Calculations on Nb12TaMo3 (space group Amm2) with r²SCAN yield a mean distance from Ta to its 8 nearest neighbours of 2.861 Å.
With r²SCAN, we obtain for NbTaW7 (space group Fmm2) a mean distance from Ta to its 8 nearest neighbours of 2.789 Å.